First-principles data

We ran r²SCAN on the (110) surface of Ni2MnGa in Fm-3m (ending in Ni2MnGa over Ni2MnGa) and found that its moment within spheres of topmost atoms (Ni) is 0.49 μB and its moment within spheres of topmost atoms (Mn) is 4.01 μB. We ran r²SCAN on EuF2(110) surface in Fm-3m (outermost layer EuF2, subsurface EuF2) and found that its outer atoms move out from slab middle (Eu) is -0.13 Å and its outer atoms move out from slab middle (F) is -0.10 Å. When ZnMn2O4(110) surface in I41/amd (outermost layer a half-occupied layer of Zn, subsurface 2 O, from the bulk band edges) is calculated with HSE06, the electron affinity is 2.83 eV. We ran r2SCAN+rVV10 with HSE06 band edges on the v_{S} defect in ordered Hg0.75Cd0.25S in Pmn21 (Wyck. 2a, frac. coords. 0 0.83 0.13, most defect-favoring growth limit) (remark: further charges may be stable) and found that its formation energy with Fermi level in mid gap is 0.65 eV. When B vacancy in Sr7Hf(BO3)6 in R-3 is calculated with r2SCAN with HSE06 band edges (remark: further charges may be stable), the unpaired electrons (charge +2) is 1, the unpaired electrons (charge +1) is 0.00, the unpaired electrons (charge 0) is 1, the unpaired electrons (charge -1) is 0.00 and the unpaired electrons (charge -3) is 0.00. We ran r2SCAN with HSE06 band edges on the H_{i} defect in V2O3(SeO4)2 in C2/c and found that its zero phonon line (hole capture at charge 0) is 2.44 eV, its relaxation energy (hole capture at charge 0) is 0.38 eV, its mean phonon energy (hole capture at charge 0) is 119 meV, its classical barrier to nonradiative capture (hole capture at charge 0) is 2.76 eV, its emission peak if radiative (hole capture at charge 0) is 2.06 eV and its emission width at 300 K (hole capture at charge 0) is 0.51 eV. When the neutral v_{Cd} defect in ordered Mg0.125Cd0.875Te in F-43m (Wyckoff position 4b (0.5, 0.5, 0.5), in the Cd-rich limit) is calculated with r2SCAN+rVV10, the unrelaxed formation energy is 3.24 eV and the change of net moment is 0.0 μB. When the Ni_{W} defect in Ca3WO6 in R-3 (Wyck. 3a, frac. coords. 0 0 0) is calculated with HSE06, the transition level above valence band (-3/-4) is 4.39 eV and the transition level below conduction band (-3/-4) is 0.49 eV. When the As_{Ge} defect in GeS2 in I-42d is calculated with HSE06, the transition level above valence band (+1/0) is 1.97 eV, the transition level below conduction band (+1/0) is 1.73 eV, the transition level above valence band (0/-1) is 2.02 eV and the transition level below conduction band (0/-1) is 1.68 eV. When the v_{Ba} defect in Ba4O3 in P-43m is calculated with r2SCAN+rVV10 with HSE06 band edges (remark: further charges may be stable), the transition level above valence band (-1/-2) is 0.36 eV and the transition level below conduction band (-1/-2) is 0.09 eV. We ran r2SCAN with HSE06 band edges on the K_{Ba} defect in high-temperature BaSiO3 (remark: further charges may be stable) and found that its emission width at 300 K (electron capture at charge 0) is 0.76 eV. When F on Se's site in Sc4SeS5 in C2/m (in the growth that favours it most) is calculated with r2SCAN with HSE06 band edges, the formation energy with Fermi level at valence band top (charge +1) is 0.12 eV and the formation energy with Fermi level at valence band top (charge 0) is 1.09 eV. When the Si_{i} defect in zircon (ZrSiO4) (Δμ at the growth limit of lowest defect ΔH_f) is calculated with r2SCAN with HSE06 band edges, the formation energy with Fermi level at valence band top (charge +4) is -9.79 eV, the formation energy with Fermi level at valence band top (charge +3) is -4.89 eV, the formation energy with Fermi level at valence band top (charge +2) is -1.58 eV, the formation energy with Fermi level at valence band top (charge +1) is 3.54 eV, the formation energy with Fermi level at valence band top (charge 0) is 7.74 eV and the formation energy with Fermi level at valence band top (charge -1) is 13.11 eV. We ran r²SCAN on MnBe2(10-10) surface in P63/mmc (outermost layer Mn2Be, subsurface Mn2Be) and found that its work function is 4.36 eV. We ran r²SCAN on a self-trapped hole in Mg2GaPN4 in Pmn21 and found that its trapping energy is 0.16 eV, its level above valence band is 0.75 eV and its distortion energy is 0.59 eV. When ScFe2Si2(011) surface in Pbcm (outermost layer Sc, subsurface Si, from the bulk band edges) is calculated with r²SCAN, the electron affinity is 3.97 eV. We ran r2SCAN+rVV10 on Na2Pd(OH)6 in P-3 and found that its exfoliation energy is 33.8 meV/Å², its exfoliation energy is 64 meV/atom, its layer ionisation energy is 5.74 eV, its layer electron affinity is 2.72 eV and its layer thickness between outermost nuclei is 3.63 Å. When Bi3TaO7(010) surface in C2221 (outermost layer O (out of 4 O), subsurface 2 Bi, 3 O (out of 4 O) and 2 O) is calculated with r²SCAN, the outer atoms move out from slab middle (O) is -0.50 Å. When AgRh(SO4)2(110) surface in C2/m (outermost layer a half-occupied layer of O, subsurface S, a half-occupied layer of O and 2 O) is calculated with r²SCAN, the surface energy is 0.85 J/m². When the Si_{Hf}–Mg_{Hf} center in ferroelectric orthorhombic HfO2 is calculated with HSE06, the transition level above valence band (-2/-3) is 5.14 eV and the transition level below conduction band (-2/-3) is 0.94 eV. When NiPt3(112) surface in I4/mmm (outermost layer NiPt3, subsurface NiPt3) is calculated with r²SCAN, the work function is 5.40 eV. We ran DD-RSH-CAM on Hf on Ga's site in wurtzite GaN in P63mc (remark: further charges may be stable) and found that its transition level above valence band (+1/0) is 3.60 eV and its transition level below conduction band (+1/0) is 0.03 eV. We ran HSE06 on interstitial bromine diffusion in AlAs (q=+1) (remark: not checked against measurements) and found that its migration barrier (in all three dimensions) is 1.28 eV. When O vacancy in TeO2 in C2/c is calculated with DD-RSH-CAM (remark: further charges may be stable), the transition level above valence band (+2/0) is 2.19 eV, the transition level below conduction band (+2/0) is 2.49 eV, the transition level above valence band (0/-2) is 3.84 eV and the transition level below conduction band (0/-2) is 0.84 eV. We ran r²SCAN on the neutral v_{Te} defect in FeCr2Te4 in C2/m (Wyckoff 4i, x = 0.13, y = 0, z = 0.46, tellurium-rich growth) and found that its formation energy is 2.00 eV. When Cu2CdSiSe4(110) surface in Pmn21 (outermost layer CdSe, subsurface CuSe, from the bulk band edges) is calculated with HSE06, the electron affinity is 3.81 eV. We ran r²SCAN on a random solid solution of Sr0.486Ba0.514O2 in I4/mmm and found that its mean nearest neighbour distances (Sr–O) is 2.67 Å and its mean nearest neighbour distances (Ba–O) is 2.76 Å. We ran r2SCAN with HSE06 band edges on zinc blende Ge0.5Si0.5 and found that its p type limit above valence band is -1.51 eV and its n type limit below conduction band is -0.66 eV. When the (100) surface of Er5Mg24 in I-43m (ending in Er over 2 Mg) is calculated with r²SCAN, the work function is 3.28 eV. We ran r2SCAN with HSE06 band edges on the Cu_{In} defect in CuInW2O8 in C2/c (remark: further charges may be stable) and found that its emission width at 300 K (electron capture at charge -1) is 0.31 eV. When the Zn_{Ga} defect in ZnGa2S4 in P-42m (Δμ at the growth limit of lowest defect ΔH_f) is calculated with r2SCAN with HSE06 band edges (remark: further charges may be stable), the formation energy with Fermi level in mid gap is 0.36 eV. We ran r2SCAN with HSE06 band edges on the Si_{N} defect in α-Si3N4 (Wyck. 2a, frac. coords. 0 0 0.29) (remark: further charges may be stable) and found that its zero phonon line (hole capture at charge -1) is 4.44 eV, its relaxation energy (hole capture at charge -1) is 0.77 eV, its mean phonon energy (hole capture at charge -1) is 86 meV, its lower bound on the Huang Rhys factor (hole capture at charge -1) is 8.9, its classical barrier to nonradiative capture (hole capture at charge -1) is 4.39 eV and its emission peak if radiative (hole capture at charge -1) is 3.67 eV.